Simulation summary

When Cl2 Cs2 Hf1 I4 (C2/m) is calculated with DFT-r2SCAN (remark: doubtful), the average electron effective mass is 1.62 mₑ. We ran DFT-r2SCAN on Pb4 S1 Se4 Zn1 (Imm2) and found that its average electron effective mass is 0.24 mₑ. When K2 Li1 Na1 Te2 (P-4m2) is calculated with DFT-r2SCAN, the average electron effective mass is 0.26 mₑ. When Ga1 Lu2 N5 Y2 (R-3m) is calculated with DFT-PBEsol (remark: doubtful: the gap is so narrow that the bands may be inverted), the average electron effective mass is 0.23 mₑ. We ran LDA+SOC on Li1 Na1 S4 Ta2 (P-3m1) and found that its average electron effective mass is 0.49 mₑ. We ran r2SCAN+D3(BJ)-ATM on Cs1 H1 Se1 (P2_1/m) and found that its average electron effective mass is 0.38 mₑ. We ran DFT-PBEsol on Ba1 Ca2 S8 Sr1 (P2) and found that its average electron effective mass is 0.61 mₑ. When B1 Mg3 N3 (P4/mmm) (P4/mmm starting geometry) is calculated with rSCAN, the average electron effective mass is 0.30 mₑ.